Computed values

According to r2SCAN-D4//PBE0-D3(BJ), the gas-phase reaction MoCpMe(CO)3 → MoCpMe(CO)2 + CO (remark: this method missed its lab check) has a bond dissociation enthalpy at 298 K of 177.7 kJ mol⁻¹.
According to r2SCAN-D4//PBE0-D3(BJ), the gas-phase reaction Hf(NMe2)(OiPr)3 → Hf(OiPr)3 + NMe2 (remark: not checked against measurements) has a bond dissociation enthalpy at 298 K of 352.2 kJ mol⁻¹.
At the CCSD(T)//PBE0-D3(BJ) level, the gas-phase reaction SnMe3(OH) → SnMe3 + OH (remark: not checked against measurements) shows a bond dissociation enthalpy at 298 K of 402.1 kJ mol⁻¹.
At the ωB97M(2)//PBE0-D3(BJ) level, the gas-phase reaction GaH2(NH2) → GaH(NH2) + H (remark: not checked against measurements) shows a bond dissociation enthalpy at 298 K of 344.7 kJ mol⁻¹.
According to r2SCAN-D4//PBE0-D3(BJ), the gas-phase reaction TeF → Te + F (remark: spin-orbit coupling is treated only roughly) has a bond dissociation enthalpy at 298 K of 347.2 kJ mol⁻¹.
At the ωB97M-V//PBE0-D3(BJ) level, the gas-phase reaction TeHMe → TeH + Me (remark: spin-orbit coupling is treated only roughly) shows a bond dissociation enthalpy at 298 K of 216.7 kJ mol⁻¹, a reaction free energy at 298 K and 1 bar of 178 kJ mol⁻¹, a reaction free energy at 500 K and 1 bar of 152 kJ mol⁻¹ and a reaction free energy at 700 K and 1 bar of 125 kJ mol⁻¹.
According to CCSD(T)//PBE0-D3(BJ), the gas-phase reaction NiCl2(cod) → NiCl(cod) + Cl (cod: 1,5-cyclooctadiene) (remark: a ground state's spin is unsure) has a bond dissociation enthalpy at 298 K of 227.8 kJ mol⁻¹.
According to CCSD(T)//PBE0-D3(BJ), the gas-phase reaction Ti(NHEt)(NMe2)3 → Ti(NMe2)3 + NHEt (remark: not checked against measurements) has a bond dissociation enthalpy at 298 K of 369.1 kJ mol⁻¹.
At the PBE0-D3(BJ) level, the gas-phase reaction BMe(NMe2)2 → BMe(NMe2) + NMe2 (remark: not checked against measurements) shows a bond dissociation enthalpy at 298 K of 434.9 kJ mol⁻¹ and a reaction entropy ΔS$_r$ (298 K, 1 bar) of 200 J/(mol K).
According to r2SCAN-D4//PBE0-D3(BJ), the gas-phase reaction ScCp2(SMe) → ScCp2 + SMe (remark: not checked against measurements) has a bond dissociation enthalpy at 298 K of 343.6 kJ mol⁻¹.
At the r2SCAN-D4//PBE0-D3(BJ) level, the gas-phase reaction AuMe(PEt3) → AuMe + PEt3 (remark: this method missed its lab check) shows a bond dissociation enthalpy at 298 K of 205.2 kJ mol⁻¹.
According to ωB97M(2)//PBE0-D3(BJ), the gas-phase reaction SnH2 → SnH + H (remark: spin-orbit coupling is treated only roughly) has a bond dissociation enthalpy at 298 K of 252.7 kJ mol⁻¹.